Simulation summary

[r2SCAN] AuCu3-type In₃Y in Pm3̄m (remark: not checked against measurements): Y s-orbital share of the PDOS at EF = 2 %, Y d-orbital share of the PDOS at EF = 32 %, In s-orbital share of the PDOS at EF = 20 %, In p-state weight in the summed PDOS at EF = 45 %, In d-orbital share of the PDOS at EF = 2 %
[r2SCAN] GaCu₂Sr in R3̄m (remark: not checked against measurements): Sr s-orbital share of the PDOS at EF = 7 %, Sr p-state weight in the summed PDOS at EF = 2 %, Sr d-orbital share of the PDOS at EF = 8 %, Cu s-orbital share of the PDOS at EF = 6 %, Cu p-state weight in the summed PDOS at EF = 6 %, Cu d-orbital share of the PDOS at EF = 17 %
[r2SCAN] Au₃Zr in Pmmn, a < b setting (remark: not checked against measurements): Zr s-orbital share of the PDOS at EF = 3 %, Zr p-state weight in the summed PDOS at EF = 2 %, Zr d-orbital share of the PDOS at EF = 59 %, Au s-orbital share of the PDOS at EF = 6 %, Au p-state weight in the summed PDOS at EF = 15 %, Au d-orbital share of the PDOS at EF = 15 %
[r2SCAN] YPd2Si2 in I4/mmm (remark: not checked against measurements): Pd s-orbital share of the PDOS at EF = 3 %, Pd p-state weight in the summed PDOS at EF = 3 %, Pd d-orbital share of the PDOS at EF = 32 %
[r2SCAN] CaCu4In in F-43m (remark: not checked against measurements): In s-orbital share of the PDOS at EF = 2 %, In p-state weight in the summed PDOS at EF = 41 %
[r2SCAN] lithium monoboride (LiB) in P6₃/mmc (remark: not checked against measurements; the lattice has imaginary phonons at 295 K in one or more functionals): Li s-orbital share of the PDOS at EF = 6 %, Li p-state weight in the summed PDOS at EF = 4 %, B p-state weight in the summed PDOS at EF = 90 %
[r2SCAN] ThCr2Si2-type Ir₂YSi₂ (remark: not checked against measurements): Ir s-orbital share of the PDOS at EF = 2 %, Ir p-state weight in the summed PDOS at EF = 4 %, Ir d-orbital share of the PDOS at EF = 33 %
[r2SCAN] B2 CuPd (remark: not checked against measurements): Pd s-orbital share of the PDOS at EF = 3 %, Pd p-state weight in the summed PDOS at EF = 1 %, Pd d-orbital share of the PDOS at EF = 46 %, Cu s-orbital share of the PDOS at EF = 6 %, Cu p-state weight in the summed PDOS at EF = 1 %, Cu d-orbital share of the PDOS at EF = 42 %
[r2SCAN] Heusler AlHfCu₂ in Fm3̄m (remark: not checked against measurements): Cu p-state weight in the summed PDOS at EF = 6 %, Cu d-orbital share of the PDOS at EF = 16 %
[r2SCAN] Ni₃Li₅N₃ in P6̄2m (remark: not checked against measurements): Li s-orbital share of the PDOS at EF = 4 %, Li p-state weight in the summed PDOS at EF = 2 %, Ni s-orbital share of the PDOS at EF = 1 %, Ni p-state weight in the summed PDOS at EF = 3 %, Ni d-orbital share of the PDOS at EF = 58 %, N p-state weight in the summed PDOS at EF = 32 %
[r2SCAN] Heusler AlHfNi₂ (remark: not checked against measurements): Ni d-orbital share of the PDOS at EF = 52 %
[r2SCAN] GaNiZr in P6̄2m (remark: not checked against measurements; the lattice has imaginary phonons at 295 K in one or more functionals): Ga s-orbital share of the PDOS at EF = 1 %, Ga p-state weight in the summed PDOS at EF = 14 %
[r2SCAN] Ga₂RhLi in Fm3̄m (remark: not checked against measurements): Ga p-state weight in the summed PDOS at EF = 49 %, Ga d-orbital share of the PDOS at EF = 1 %
[r2SCAN] tetragonal yttrium dicarbide in I4/mmm (remark: not checked against measurements): Y d-orbital share of the PDOS at EF = 55 %, C s-orbital share of the PDOS at EF = 3 %, C p-state weight in the summed PDOS at EF = 41 %
[r2SCAN] PtMo in Pmma (remark: not checked against measurements): Mo s-orbital share of the PDOS at EF = 1 %, Mo p-state weight in the summed PDOS at EF = 2 %, Mo d-orbital share of the PDOS at EF = 60 %, Pt s-orbital share of the PDOS at EF = 1 %, Pt p-state weight in the summed PDOS at EF = 2 %, Pt d-orbital share of the PDOS at EF = 33 %
[r2SCAN] Zr4Al3 in P6/mmm (remark: not checked against measurements): Zr s-orbital share of the PDOS at EF = 4 %, Zr p-state weight in the summed PDOS at EF = 3 %, Zr d-orbital share of the PDOS at EF = 77 %, Al s-orbital share of the PDOS at EF = 1 %, Al p-state weight in the summed PDOS at EF = 14 %, Al d-orbital share of the PDOS at EF = 1 %